Computed values

Crystal  Space group  System  Functional  Remark  Result  observed
trigonal LaLuAl₂O₆  P3̄m1  -  HSE06@PBE  -  calculated Eg^dir 5.395 eV  -
tetragonal LaCuOS  P4/nmm  +3% strain along the [110] axis, no transverse cell relaxation  HSEsol  -  calculated Eg^dir 2.807 eV  unstrained LaCuOS (tetragonal, P4/nmm): band gap = 3.14 eV (direct)
tetragonal NbMnN  I4̄m2  cell parameters taken from VMnN  PBE  -  mean distance to the closest neighbouring atom 2.002 angstrom; avg. NN distance at the Nb site (3 neighbors) 2.029 angstrom  -
monoclinic SnMoSe₄  P2/m  -  PBE  -  electronic density of states near the Fermi level (within about 0.2 eV) 0.556 states/eV per atom  -
FeAlO3  R32  -  rigid-ion Morse (force field)  without LO-TO splitting  highest Γ-point phonon frequency 891 cm^-1  -
tetragonal Ba₂BiTaO₆  P4/mmm  P = 7.5 GPa  PBEsol  -  cell volume per atom 15 Å³ per atom  -
tetragonal Na₂TaBiO₆  P4/mmm  -  MACE-MPA-0 (machine-learned potential)  -  elastic constant C44 51.19 GPa  -
tetragonal TiMoN₂  P4/mmm  cell parameters taken from TiNbN₂  LAK  doubtful  avg. Fermi velocity vF 5.040 10⁵ m/s  -
CaMgNH  I41md  -0.75% biaxial strain in the (100) plane  PBE+D3(BJ)  -  cell volume per atom 13 Å³ per atom  -
trigonal Al₂NP  P3̄m1  -  rev-vdW-DF2  -  electronic density of states near the Fermi level (within about 0.2 eV) 0.302 states/eV per atom; avg. Fermi velocity vF 9.671 10⁵ m/s  -
CaLaAlO4  I4mm  -  r2SCAN  -  formation energy -3.5 eV per atom  -
rhombohedral InGaAsSb  R3m  +1% (101̄0) biaxial strain  optB88-vdW  -  D(EF) 0.118 states/eV per atom; strain energy Es 1.443 meV per atom; average in-plane stress (σxx + σyy)/2 (tensile > 0) 0.759 GPa  -